Calculated properties

[r2SCAN+rVV10] yttrium and vanadium co-doped Hf0.5Zr0.5O2, monoclinic P21/c polymorph, 9.38% and 9.38% of cation sites respectively, stress-free, Hf13Zr13Y3V3O64 SQS supercell, one configuration: monoclinic angle = 98.3 degrees, volume per cation site = 34.95 Å³
[r2SCAN+rVV10] lanthanum and vanadium co-doped HfO2, monoclinic P21/c polymorph, 3.12% and 3.12% of cation sites respectively, stress-free, Hf30LaVO64 SQS supercell, one configuration: monoclinic angle = 99.0 degrees, volume per cation site = 34.39 Å³